DFT results

tetragonal zinc silicon nitride (space group I-42d), aluminum-on-zinc substitution, 1/8 substitution | HSE06 (remark: doubtful: it includes the strain energy of another functional's geometry) | substitution energy 0.6 eV
tetragonal intermetallic Co4Pt5Ni (space group P4/mmm), manganese-on-cobalt substitution (site 2 of 2), 25% Mn substitution | WC | density of states within about 0.4 eV of the Fermi level 1.208 states/eV per atom | spin polarisation near the Fermi level -41.47 % | net spin moment of the cell 11.96 μB | largest spin moment on one atom 3.663 μB
orthorhombic intermetallic WMoIrAg (space group Pmm2), neutral silver monovacancy (next to 4 Ag, 2 Mo and 6 W), 32-site supercell, all Δμ = 0 relative to the elemental phases | PET-OMat-S (machine-learned potential) | formation energy 1.4 eV
LiSnBr3 (space group Cmc21), sheet, 2 layers | HSE12 | ionization energy 7.0 eV
tetragonal aluminium (space group I4/mmm), substitutional magnesium atom, 1/36 substitution | PBEsol | density of states within about 0.4 eV of the Fermi level 0.393 states/eV per atom
orthorhombic ordered In0.5Ga0.5Sb (space group C222), tin-on-indium substitution (site 2 of 2), 1/9 substitution | HSE06 (remark: doubtful: the cells may differ in a second way, such as a distortion that only some of them made, so their differences needn't come from the stated change) | density of states within about 0.4 eV of the Fermi level 0.370 states/eV per atom
rhombohedral barium titanium sulfide BaTi4S8 (space group R-3m) | r2SCAN | lattice constant a 6.886 Å | lattice constant c 22.85 Å
tetragonal intermetallic NiAuIn4 (space group P4/mmm), neutral nickel monovacancy, 24-site supercell, all Δμ = 0 relative to the elemental phases | SevenNet-0 (machine-learned potential) | formation energy 0.6 eV
orthorhombic Nb2AgCuCs4S8 (space group F222) | PET-OMat-S (machine-learned potential) | formation energy -1.1 eV/atom
rutile germanium oxide, zinc-on-germanium substitution, 1/16 substitution | HSE06 (remark: doubtful: the moment doesn't fit the electron count, so bands are partly filled on this k-mesh) | calculated widest gap near the Fermi level 2.847 eV | calculated gap between filled and empty levels 0.000 eV | net spin moment of the cell 1.75 μB | largest spin moment on one atom 0.206 μB; vs experiment: undoped GeO2 (rutile, P42/mnm): band gap = 4.68 eV
MnAu8Cu2 (space group C2/m) | PBEsol | formation energy 0.0 eV/atom
rhombohedral lanthanum chromium oxide (space group R-3c), strontium-on-lanthanum substitution, 1/8 substitution | PBEsol (remark: doubtful) | net spin moment of the cell 0.001 μB | largest spin moment on one atom 2.049 μB